Calculated properties

| Compound | System | Functional | Remark | Lower limit of log10 of the uptake rate on H-terminated Si over that on SiO2 (250 °C) | Lower limit of log10 of the uptake rate on H-terminated Si over that on SiO2 (350 °C) | Upper limit of log10 of the uptake rate on H-terminated Si over that on SiO2 (250 °C) | Upper limit of log10 of the uptake rate on H-terminated Si over that on SiO2 (350 °C) |
|---|---|---|---|---|---|---|---|
| H/Si(100)-(2×1) (1 H per dimer atom) vs a-SiO2 (OH density 4.1 nm⁻²) | initial uptake of tricarbonyl(trimethylenemethane)ruthenium after the inhibitor trimethoxy(propyl)silane (100 Pa; a full layer wherever it stays), precursor at 10 Pa | transition-state theory on HSE06-D3(BJ)//r²SCAN+rVV10 (no better than guessing on published processes) | r2SCAN+rVV10 missed its lab check on sticking probabilities; first steps on ideal surfaces, not a film's selectivity; one patch of a glass that a learned potential made; the limits are for a further step that takes 1 s or no time; the reference surface relaxed to a lower form; the slab has a lower form; this approach missed its lab check on selectivity; uptake on H-terminated Si is rough | -7.3 | -5.8 | -5.1 | -1.9 |